Task: estimate the HSE06 ΔSCF on r²SCAN+rVV10 geometries result for a surface Si atom (bonded to 3 Si, and to Si of the adsorbate; 0.3 Å below the adsorbate-free surface's top heavy atom) beside reacted SiCl4 (split into Cl3Si (on Si) and Cl (on Si)) on clean (100) surface of silicon with p(2×2) ordering of buckled dimers (θ = 0.85 nm⁻²) (remark: its lab check passed, but had no case like this; other products may be lower).
Answer: core-level Si 2p3/2 binding energy (from the vacuum level of the adsorbate-free surface, calibrated to one measured line) 104.56 eV and core-level Si 2p3/2 binding-energy shift (relative to the substrate's own line) 0.27 eV

Task: estimate the PBEsol ΔSCF on r²SCAN+rVV10 geometries result for a Si atom (in C4H11O2Si; bonded to 2 O and C, and to O of the surface) of the adsorbed product of the step O-Si(nPr)(OMe)2* + H2O → O-Si(nPr)(OH)(OMe)* + MeOH (earlier: Si(nPr)(OMe)3 binds at O-H and loses OMe as MeOH) on OH-terminated α-cristobalite SiO₂(101) bearing 4.9 single Si–OH groups per square nanometer (θ = 0.61 nm⁻²) (remark: its lab check passed, but had no case like this; the product may have lower forms).
Answer: core-level Si 2p3/2 binding energy (from the vacuum level of the adsorbate-free surface, calibrated to one measured line) 107.63 eV and core-level Si 2p3/2 binding-energy shift (relative to the substrate's own line) -0.78 eV